ZnInAlTeSe3 (P1) was studied in r2SCAN+rVV10, where its field gradient Vzz (Te) equals -24.7 ×10²¹ V/m² and its field gradient's asymmetry (Te) equals 0.68.
Within r2SCAN+rVV10, GaCdCl₃ (Pnma, #62) is found to have a field gradient Vzz (Cd) of 2.10 ×10²¹ V/m², a field gradient's asymmetry (Cd) of 0.12, a field gradient Vzz (Ga) of 2.38 ×10²¹ V/m², a field gradient's asymmetry (Ga) of 0.87, a quadrupole coupling size (Ga) of 9.85 MHz and a highest NQR line (Ga) of 5.51 MHz.
BiLaK₂S₄ (P2/m, #10) was studied in r2SCAN+rVV10, where its field gradient Vzz (La) equals 5.56 ×10²¹ V/m², its field gradient's asymmetry (La) equals 0.12, its quadrupole coupling size (La) equals 27.7 MHz, its highest NQR line (La) equals 5.92 MHz, its field gradient Vzz (Bi) equals 3.18 ×10²¹ V/m² and its field gradient's asymmetry (Bi) equals 0.63.
Within r2SCAN+rVV10, NpRbS₂ (P6₃/mmc, #194) is found to have a field gradient Vzz (Rb) of -6.21 ×10²¹ V/m², a field gradient's asymmetry (Rb) of 0.03, a quadrupole coupling size (Rb) of 20.0 MHz, a highest NQR line (Rb) of 10.0 MHz, a field gradient Vzz (S) of -0.179 ×10²¹ V/m² and a field gradient's asymmetry (S) of 0.15.
Within DFT-r2SCAN, ZnPt₂Ce (P6₃/mmc, #194) is found to have a field gradient Vzz (Zn) of 6.63 ×10²¹ V/m², a field gradient's asymmetry (Zn) of 0.00, a quadrupole coupling size (Zn) of 19.6 MHz and a highest NQR line (Zn) of 5.87 MHz.
Co₂Fe₈Ge (C2/m, #12) was studied in DFT-r2SCAN, where its field gradient Vzz (Co) equals 2.20 ×10²¹ V/m², its field gradient's asymmetry (Co) equals 0.95, its quadrupole coupling size (Co) equals 22.3 MHz, its highest NQR line (Co) equals 4.32 MHz, its field gradient Vzz (Ge) equals 4.59 ×10²¹ V/m² and its field gradient's asymmetry (Ge) equals 0.36.
Mn₂N (C2/m, #12) was studied in DFT-r2SCAN, where its field gradient Vzz (Mn) equals 1.64 ×10²¹ V/m², its field gradient's asymmetry (Mn) equals 0.97, its quadrupole coupling size (Mn) equals 13.1 MHz, its highest NQR line (Mn) equals 3.48 MHz, its field gradient Vzz (N) equals 0.83 ×10²¹ V/m² and its field gradient's asymmetry (N) equals 0.67.
Within DFT-r2SCAN, RuCrV₆ (Pm3̄, #200) is found to have a field gradient Vzz (V) of 4.38 ×10²¹ V/m², a field gradient's asymmetry (V) of 0.20, a quadrupole coupling size (V) of 5.50 MHz, a highest NQR line (V) of 1.17 MHz, a field gradient Vzz (Cr) of 0.15 ×10²¹ V/m² and a field gradient's asymmetry (Cr) of 0.17.
Ra₃CoC₃N₃ (P6₃/m, #176) was studied in DFT-r2SCAN, where its field gradient Vzz (C) equals -5.43 ×10²¹ V/m², its field gradient's asymmetry (C) equals 0.19, its field gradient Vzz (N) equals -3.44 ×10²¹ V/m², its field gradient's asymmetry (N) equals 0.98, its quadrupole coupling size (N) equals 1.70 MHz and its highest NQR line (N) equals 1.69 MHz.
Within r2SCAN+rVV10, K2AgAs (Cmcm) is found to have a field gradient Vzz (K) of -1.16 ×10²¹ V/m², a field gradient's asymmetry (K) of 0.14, a quadrupole coupling size (K) of 1.69 MHz, a highest NQR line (K) of 0.849 MHz, a field gradient Vzz (Ag) of -20.5 ×10²¹ V/m² and a field gradient's asymmetry (Ag) of 0.21.
MgSrAsBr (R3̄m, #166) was studied in r2SCAN+rVV10, where its field gradient Vzz (Br) equals -0.87 ×10²¹ V/m², its field gradient's asymmetry (Br) equals 0.00, its quadrupole coupling size (Br) equals 6.49 MHz and its highest NQR line (Br) equals 3.25 MHz.
CoCrP₂ (Pmc2₁, #26) was studied in DFT-r2SCAN, where its field gradient Vzz (Cr) equals 4.39 ×10²¹ V/m², its field gradient's asymmetry (Cr) equals 0.81, its quadrupole coupling size (Cr) equals 15.9 MHz, its highest NQR line (Cr) equals 8.79 MHz, its field gradient Vzz (Co) equals 2.59 ×10²¹ V/m² and its field gradient's asymmetry (Co) equals 0.22.
Within DFT-r2SCAN, Ta₂ZnSr₃O₉ (P3̄m1, #164) is found to have a field gradient Vzz (Zn) of -0.55 ×10²¹ V/m², a field gradient's asymmetry (Zn) of 0.00, a quadrupole coupling size (Zn) of 1.64 MHz, a highest NQR line (Zn) of 0.491 MHz, a field gradient Vzz (Ta) of 2.88 ×10²¹ V/m² and a field gradient's asymmetry (Ta) of 0.00.
CoSn8 (P-62m) was studied in DFT-r2SCAN, where its field gradient Vzz (Co) equals -0.40 ×10²¹ V/m², its field gradient's asymmetry (Co) equals 0.00, its quadrupole coupling size (Co) equals 4.10 MHz and its highest NQR line (Co) equals 0.880 MHz.
BZT (Ta₂ZnBa₃O₉) was studied in DFT-r2SCAN, where its field gradient Vzz (Zn) equals -0.49 ×10²¹ V/m², its field gradient's asymmetry (Zn) equals 0.00, its quadrupole coupling size (Zn) equals 1.43 MHz, its highest NQR line (Zn) equals 0.430 MHz, its field gradient Vzz (Ta) equals 3.00 ×10²¹ V/m² and its field gradient's asymmetry (Ta) equals 0.00.
Within r2SCAN+rVV10, Pb₂PoS (R3̄m, #166) is found to have a field gradient Vzz (Pb) of -1.28 ×10²¹ V/m², a field gradient's asymmetry (Pb) of 0.00, a field gradient Vzz (Po) of 19.5 ×10²¹ V/m², a field gradient's asymmetry (Po) of 0.00, a field gradient Vzz (S) of -2.70 ×10²¹ V/m² and a field gradient's asymmetry (S) of 0.00.
Within DFT-r2SCAN, V₂LuK₂RbO₈ (P3̄m1, #164) is found to have a field gradient Vzz (Rb) of -3.56 ×10²¹ V/m², a field gradient's asymmetry (Rb) of 0.00, a quadrupole coupling size (Rb) of 11.5 MHz, a highest NQR line (Rb) of 5.74 MHz, a field gradient Vzz (K) of -0.34 ×10²¹ V/m² and a field gradient's asymmetry (K) of 0.00.
InVSc₂N (P4/mmm, #123) was studied in DFT-r2SCAN, where its field gradient Vzz (N) equals 0.43 ×10²¹ V/m², its field gradient's asymmetry (N) equals 0.00, its quadrupole coupling size (N) equals 0.215 MHz and its highest NQR line (N) equals 0.161 MHz.
PdRhNi₆ (P4/mmm, #123) was studied in DFT-r2SCAN, where its field gradient Vzz (Rh) equals -0.61 ×10²¹ V/m², its field gradient's asymmetry (Rh) equals 0.00, its field gradient Vzz (Pd) equals -0.35 ×10²¹ V/m², its field gradient's asymmetry (Pd) equals 0.00, its quadrupole coupling size (Pd) equals 5.53 MHz and its highest NQR line (Pd) equals 1.66 MHz.
Within DFT-r2SCAN, Ag₂BAsS₄ (Pmn2₁, #31) is found to have a field gradient Vzz (Ag) of 6.53 ×10²¹ V/m², a field gradient's asymmetry (Ag) of 0.27, a field gradient Vzz (B) of 0.68 ×10²¹ V/m², a field gradient's asymmetry (B) of 0.62, a quadrupole coupling size (B) of 0.671 MHz and a highest NQR line (B) of 0.356 MHz.
Within DFT-r2SCAN, Ga₉NiSm₂Ge₂ (P4/nmm, #129) is found to have a field gradient Vzz (Ni) of -0.89 ×10²¹ V/m², a field gradient's asymmetry (Ni) of 0.00, a quadrupole coupling size (Ni) of 3.47 MHz and a highest NQR line (Ni) of 1.73 MHz.
Within DFT-r2SCAN, In₂Au₈Ag₃ (Cmmm, #65) is found to have a field gradient Vzz (In) of -13.4 ×10²¹ V/m², a field gradient's asymmetry (In) of 0.25, a quadrupole coupling size (In) of 249 MHz and a highest NQR line (In) of 41.4 MHz.
SnBa₄At₄ (C2/m, #12) was studied in r2SCAN+rVV10, where its field gradient Vzz (Sn) equals 3.08 ×10²¹ V/m² and its field gradient's asymmetry (Sn) equals 0.11.
PtMgF₆ (R3̄, #148) was studied in DFT-r2SCAN, where its field gradient Vzz (Mg) equals -0.22 ×10²¹ V/m², its field gradient's asymmetry (Mg) equals 0.00, its quadrupole coupling size (Mg) equals 1.06 MHz, its highest NQR line (Mg) equals 0.318 MHz, its field gradient Vzz (F) equals 22.0 ×10²¹ V/m² and its field gradient's asymmetry (F) equals 0.13.
Within DFT-r2SCAN, Bi₂DyO₄Br (P4/mmm, #123) is found to have a field gradient Vzz (Bi) of -23.3 ×10²¹ V/m², a field gradient's asymmetry (Bi) of 0.00, a quadrupole coupling size (Bi) of 238 MHz, a highest NQR line (Bi) of 39.6 MHz, a field gradient Vzz (O) of 6.53 ×10²¹ V/m² and a field gradient's asymmetry (O) of 0.90.
Within DFT-r2SCAN, Al₈Mg₃La (P3m1, #156) is found to have a field gradient Vzz (La) of -0.15 ×10²¹ V/m², a field gradient's asymmetry (La) of 0.00, a quadrupole coupling size (La) of 0.765 MHz and a highest NQR line (La) of 0.164 MHz.
Within DFT-r2SCAN, ZrPbGeO₅ (C2/c, #15) is found to have a field gradient Vzz (Pb) of -30.5 ×10²¹ V/m², a field gradient's asymmetry (Pb) of 0.93, a field gradient Vzz (Zr) of -13.1 ×10²¹ V/m², a field gradient's asymmetry (Zr) of 0.60, a quadrupole coupling size (Zr) of 55.8 MHz and a highest NQR line (Zr) of 15.8 MHz.
Within DFT-r2SCAN, K6TiF12 (R-3) is found to have a field gradient Vzz (K) of -1.96 ×10²¹ V/m², a field gradient's asymmetry (K) of 0.83, a quadrupole coupling size (K) of 2.86 MHz, a highest NQR line (K) of 1.59 MHz, a field gradient Vzz (Ti) of 1.21 ×10²¹ V/m² and a field gradient's asymmetry (Ti) of 0.00.
Within DFT-r2SCAN, TiCoIn (Cmcm) is found to have a field gradient Vzz (Ti) of 4.79 ×10²¹ V/m², a field gradient's asymmetry (Ti) of 0.70, a quadrupole coupling size (Ti) of 28.6 MHz, a highest NQR line (Ti) of 5.82 MHz, a field gradient Vzz (Co) of 7.24 ×10²¹ V/m² and a field gradient's asymmetry (Co) of 0.34.
Within DFT-r2SCAN, Al₃Ru₄Cr (I4/mmm, #139) is found to have a field gradient Vzz (Cr) of 0.33 ×10²¹ V/m², a field gradient's asymmetry (Cr) of 0.00, a quadrupole coupling size (Cr) of 1.21 MHz, a highest NQR line (Cr) of 0.607 MHz, a field gradient Vzz (Ru) of 3.06 ×10²¹ V/m² and a field gradient's asymmetry (Ru) of 0.41.
ZrMg₄Sc₅ (P4/mmm, #123) was studied in DFT-r2SCAN, where its field gradient Vzz (Zr) equals 2.52 ×10²¹ V/m², its field gradient's asymmetry (Zr) equals 0.00, its quadrupole coupling size (Zr) equals 10.7 MHz and its highest NQR line (Zr) equals 3.21 MHz.
Cu₈Ge₂Si (Immm, #71) was studied in DFT-r2SCAN, where its field gradient Vzz (Ge) equals 5.54 ×10²¹ V/m², its field gradient's asymmetry (Ge) equals 0.56, its quadrupole coupling size (Ge) equals 26.3 MHz, its highest NQR line (Ge) equals 4.27 MHz, its field gradient Vzz (Si) equals -3.36 ×10²¹ V/m² and its field gradient's asymmetry (Si) equals 0.20.